According to OFR2, 6R-TaSe2 (R3m) has a DOS within ~0.2 eV of E$_F$ of 0.632 states/eV per atom. At the DFT-PBEsol level, monoclinic Cu-Pb compound Cu$_5$Pb (C2/m) shows a DOS within ~0.2 eV of E$_F$ of 0.300 states/eV per atom. According to HSE06+D3(BJ), triclinic C$_2$H$_{14}$F$_4$O$_5$TeZr (P$\bar{1}$) has a computed minimum direct band gap of 5.747 eV. At the DFT (r2SCAN) level, tetragonal calcium gold gallium germanide (Ca$_2$Au$_4$GaGe$_3$) (P$\bar{4}$m2) shows a formation enthalpy of -0.51 eV atom⁻¹.